Computed values

crystal, system, method, remark, result
low-density amorphous structure of InGaZnO4 at 5.53 grams per cubic centimetre, "In atom (with a share of the trapped electrons; neighbours O at 2.10, 2.15, 2.18, 2.47 and 2.50 Å; nearest metal Zn at 2.94 Å; 4.96 Å from the defect) at interstitial H (charge -1; as a hydroxyl; nearest metals Zn at 2.5 Å, Ga at 2.6 Å, In at 2.7 Å, Zn at 2.8 Å and Ga at 3.0 Å)", r2SCAN, "a learned potential made the glass; the structure isn't a minimum in HSE06; metals trap two of the electrons, and in HSE06 such forms are almost never as stable as charge +1; includes a lasting rearrangement of the glass", "gain ΔN_s in sphere-integrated s-state occupation, referenced to the same atom in the defect-free system 0.06"
(101)-oriented α-cristobalite SiO2 with 4.9 × 10¹⁴ surface NH2 groups/cm², "C atom (in C3H9Si; bonded to 3 H and Si; one of 3 alike) of the adsorbed product of the step N-H* + SiMe3(NMe2) → N-SiMe3* + HNMe2, adsorbate coverage of 0.61 per nm²", PBEsol ΔSCF on r2SCAN+rVV10 geometries, "its lab check passed, but had no case like this; one of several forms of this termination; the surface is metastable, as it has a lower form; the product may have lower forms", BE(C 1s) relative to E_vac of the surface prior to adsorption (single-line experimental calibration) 288.61 eV